First-principles data

rev-vdW-DF2 gives the reaction Rh(Me-amd)(CO)* → Rh(CO)* + Me-amd* on Rh(111) (Me-amd: N,N'-dimethylacetamidinate) (remark: this method missed its lab check) an activation energy from the adsorbed reactant of 0.59 eV. RPBE//rev-vdW-DF2 predicts that the reaction Ni(cyclo[CCHCHCHCH])(Cp)* → Ni(Cp)* + cyclo[CCHCHCHCH]* on Ni/Si-terminated NiSi(111) (remark: this method puts whole depositions too far uphill) has an energy change of the surface reaction, each species adsorbed on its own of -0.65 eV. RPBE//r²SCAN+rVV10 gives the reaction O-Ta(NMe2)4* + H → O-Ta(NMe2)3(NMeCH2)* + H2 (hydrogen abstraction by a radical; following O-H* + Ta(NMe2)5 → O-Ta(NMe2)4* + HNMe2; the grafted Ta is bonded to one O of the surface) on alpha-cristobalite SiO2 (101) surface, single silanol coverage 4.9 /nm² (1.63 nm² surface cell) (remark: not checked against measurements) an adsorption energy before reaction, E(adsorbed) − E(separated) of 0.05 eV, a reaction energy from separated reactants to separated products of -0.94 eV, a reaction energy from separated reactants to adsorbed products, before desorption of -0.93 eV and a desorption energy of the volatile product of -0.01 eV. DFT-PBEsol gives Rh3Ga5 (space group P-1) (r2SCAN structure, axes a < b < c) an average Fermi velocity of 3.18 ×10⁵ m/s. DFT-HSE06 gives oxygen-deficient m-Hf0.25Zr0.75O2, S.G. P21/c, 3.12% of the oxygen sublattice vacant without charge compensation (fully relaxed Zr24Hf8O62 supercell, one special quasi-random structure) (remark: not checked against measurements) a direction-averaged clamped-strain static permittivity of 18.8, a one third of the trace of the optical dielectric tensor of 4.91, a smallest principal value of ε_r^S (static) of 15.7, an intermediate principal low-frequency dielectric constant at constant strain, ionic plus electronic of 19.4 and a largest principal static dielectric constant at fixed strain of 21.2. rev-vdW-DF2//r²SCAN+rVV10 gives the reaction Zn* + F* + Zn(C2H5)2(g) → Zn(C2H5)* + ZnF(C2H5)(g) at a top Zn atom (originally bonded to 4 F and 1 O) on fluorinated wurtzite ZnO(10-10) with 11.9 F/nm² (1.34 nm² surface cell) (remark: not checked against measurements; the surface is metastable, as it has a lower form) a reaction energy ΔE for taking up the ligand of 0.20 eV. r²SCAN+rVV10 gives GeCl4 on clean Si(100)-p(2×2) with buckled dimers (adsorbed without dissociation, 0.85/nm²) (remark: at best metastable, as a reacted form is lower in r2SCAN+rVV10) a total Bader charge summed over the adsorbate atoms, net of nuclear charge of -0.04 e and a change in vacuum level on adsorption of -0.25 eV. r²SCAN+rVV10 predicts that a free-standing (110) film of 6 cation layers cut from tetragonal (P42/nmc) HfO2 (indexed on a 3.6 × 3.6 × 5.2 Å cell, at +3% biaxial strain, bare, held to its symmetry) (remark: not checked against measurements) has a σ_11 for bulk material strained to match the film (axis 1 along the 5.19 Å in-plane cell edge, tension positive) of 14.14 GPa, an in-plane stress perpendicular to the 5.19 Å cell edge in the bulk crystal at the same strain (tensile positive) of 9.07 GPa and a magnitude of the in-plane shear component of the bulk stress tensor at the same strain (x along the 5.19 Å cell vector) of 0.00 GPa. ωB97M(2)//PBE0-D3(BJ) gives the gas-phase reaction ZnCl2 → ZnCl + Cl a DH_298 (bond dissociation enthalpy) of 428.0 kJ mol⁻¹. PBE0-D3(BJ)//ωB97X-D3(BJ) predicts that electron-attachment-induced SH loss from gas-phase YCl2(SH) giving YCl2⁻ (remark: not checked against measurements) has an E_th (thermochemical, 0 K) of 2.62 eV. RPBE on rev-vdW-DF2 geometries predicts that one Ti atom on a free-standing 1H-TaS2 sheet with an isolated Ta vacancy (remark: the same calculation in r2SCAN+rVV10 missed its lab check) has an adsorption energy at the most stable site, relative to the isolated atom (positive = bound) of 10.43 eV and an energy of the lowest-energy site referenced to the adatom on the pristine sheet of -4.64 eV. B2GP-PLYP-D3(BJ)//ωB97X-D3(BJ) predicts that the gas-phase dissociation GaMe3(NHMe2) → GaMe2(NHMe2) + CH3 (remark: not checked against measurements) has a dissociation energy at 0 K of 3.33 eV. ωB97M-V//ωB97X-D3(BJ) gives the gas-phase reaction e + RuI → Ru⁺ + I + 2e (remark: not checked against measurements; includes a large, rough spin-orbit shift; an atom's spin-orbit lowering may be too small) an E_th (thermochemical, 0 K) of 9.60 eV. CCSD(T)//ωB97X-D3(BJ) predicts that the dissociative attachment of a free electron to SnH2Br (gas phase, products SnHBr⁻ and H) (remark: not checked against measurements) has an E_th (thermochemical, 0 K) of 0.07 eV. detailed balance with unit sticking on optB88-vdW//rev-vdW-DF2 predicts that CH2CHCHCH2 on Ir(111) (remark: the same calculation in rev-vdW-DF2 missed its lab check on binding energies) has a log10 of the rate constant for desorption in s⁻¹ at 200 °C of -5.1, a log10 of the rate constant for desorption in s⁻¹ at 300 °C of -0.9 and a log10 of the rate constant for desorption in s⁻¹ at 400 °C of 2.0. rev-vdW-DF2 on r²SCAN+rVV10 geometries predicts that one Fe atom on free-standing graphene with a six-atom hole (one ring) whose 6 rim atoms each carry one F (remark: the same calculation in r2SCAN+rVV10 missed its lab check; a lower state that displaces an atom of the sheet isn't counted) has an adsorption energy at the most stable site, relative to the isolated atom (positive = bound) of 0.80 eV and an energy of the lowest-energy site referenced to the adatom on the pristine sheet of -0.26 eV. DD-r²SCAN predicts that Zr replacing Al in corundum (alumina) (lowest formation energy configuration for each q) (remark: not checked against measurements) has a charge-state transition level (0/-1) referenced to the VBM of 8.53 eV, a pressure coefficient of ε(0/-1) − E_V of 16 meV/GPa and a ∂(E_CBM − ε(0/-1))/∂P of 35 meV/GPa. PBE0-D3(BJ)/SMD//B3LYP-D4 with no outer waters predicts that the aqueous conversion of [Ca(C2O4)(H2O)6] (dodecahedral, singlet, ligand bound by 2 carboxyl O) to [Ca(C2O4)(H2O)4] (octahedral, singlet, ligand bound by 2 carboxyl O) (balanced by liquid water; ligand, in any protonation state: oxalate) (remark: not checked against measurements) has a ΔG⦵ at 25 °C of -7.2 kJ mol⁻¹. r²SCAN+rVV10 gives a C atom (bonded to 3 H and In; one of 3 alike) of intact adsorbed InMe3 on bare MgO (100) substrate (surface coverage 0.71 nm⁻²) a shortest C–H bond of 1.09 Å, a C-H bond length (max) of 1.10 Å, a d(C–In) of 2.19 Å and a height h above the top non-H atom of the adsorbate-free slab of 2.9 Å. CCSD(T)//ωB97X-D3(BJ) predicts that the gas-phase dissociative ionization e⁻ + Al(NMe3) → Al + NMe3⁺ + 2 e⁻ (remark: not checked against measurements) has an E_th (thermochemical, 0 K) of 8.48 eV. r²SCAN with a full core hole gives an O atom (neighbours In at 2.09 Å (which has 6 O), In at 2.15 Å (6 O), In at 2.18 Å (6 O), In at 2.32 Å (6 O)) in amorphous In2O3 (a-In2O3) (sample 2, generated by quenching, no defect introduced, smeared by 1 eV, energy axis anchored to the peak position measured for ZnO) (remark: such values missed their lab check; a learned potential made the glass) an O K-edge XANES onset energy at σ = 0.25 Mb of 531.51 eV, an E_centroid (O K-edge XAS, 528–548 eV) of 538.25 eV, an E_peak (O K-edge XAS, peak 1 of 2) of 533.9 eV and a photon energy of O K-edge absorption peak 2 of 2 of 538.0 eV. r²SCAN-D4//ωB97X-D3(BJ) gives gaseous GeH3(OH) (name: hydroxygermane) (remark: not checked against measurements) a vertical ionization energy of 10.69 eV and an IE_ad of 10.36 eV. PW6B95-D3(BJ)//ωB97X-D3(BJ) predicts that the vapor-phase oxidative addition (OA) step RhCl(CO) + CH3OH → RhH(CH3O)Cl(CO) (remark: the same calculation in ωB97M-V missed its lab check on activation energies) has an activation enthalpy at 298 K relative to the separated reactants on the singlet surface of 38.0 kJ mol⁻¹. ωB97X-D3(BJ) predicts that the product complex of the gas-phase ligand exchange WF6 + AlH3 → WHF5 + AlH2F (singlet) has a r(W–F) of the scissile bond of 3.89 Å, a Mayer bond order of the W–F bond broken in the reaction of 0.00, a r(Al–H) of the scissile bond of 3.39 Å, a Mayer bond order of the Al–H bond broken in the reaction of 0.00, a r_W–H (bond formed during the reaction) of 1.69 Å and a Mayer bond index of the W-H bond that the reaction creates of 0.91.